Computed values

According to HSE06, O_i point defect near the interface of a-HfO2 on a-InGaZn4O7 (in a-InGaZn4O7, 0.1 Å from interface 2, bonded to 2 O when q = +2 and to 1 Ga + 1 Hf + 1 Zn when q = -2) (remark: one site in one model; the glass itself may hold the carrier; this method missed its lab check; includes rebonding) has a vertical level above valence band of amorphous InGaZn4O7 (charge +1 to 0) of 3.29 eV, a relaxation energy after the vertical transition (charge +1 to 0) of 1.57 eV and a mass-weighted displacement ΔQ between the charge states (+1/0) of 20.3 amu^½ Å.